{"formula": "bare Mo(110) surface", "case": "surface Mo atom (bonded to 10 Mo, and to Cl of the adsorbate; level with the adsorbate-free surface's top heavy atom; one of 6 alike) beside reacted PCl3 (split into P (on Mo) and 3 × Cl (on Mo)), adsorption density 0.89 nm⁻²", "xc": "r2SCAN+rVV10", "remark": "other products may be lower", "shortest Mo-Mo bond distance [Å]": 2.56, "max. Mo-Mo bond distance [Å]": 3.20, "length of the Mo-Cl bond to the adsorbed species [Å]": 2.48}
{"formula": "gas-phase reaction MoO(OiPr)4 → Mo(O)H(OiPr)3 + Me2CO", "xc": "r2SCAN-D4//ωB97M-V", "remark": "not checked against measurements", "Δ‡H at 298 K (one step) [kJ mol⁻¹]": 156.0}
{"formula": "4H-silicon carbide", "case": "O-B pair (O_C–B_Si), 4H polytype, charge 0, spin 1/2, on the hexagonal site of C and the quasi-cubic site of Si, about Cs symmetry, nucleus: B with 3 C at 1.65 Å, part of the defect and with the most spin", "xc": "DFT-HSE06", "remark": "in a test radical the isotropic part was over 25% off the all-electron value", "¹¹B isotropic HFCC [MHz]": 34.1, "dipolar hyperfine coupling T of ¹¹B (A∥ = a_iso + 2T) [MHz]": 17.7}
{"formula": "electron-impact fragmentation of TaH₂ gas into the cation TaH⁺ and the atomic anion H⁻", "xc": "ωB97M-V//ωB97X-D3(BJ)", "remark": "not checked against measurements; a ground state's spin is unsure", "thermodynamic threshold (T = 0 K) [eV]": 9.29}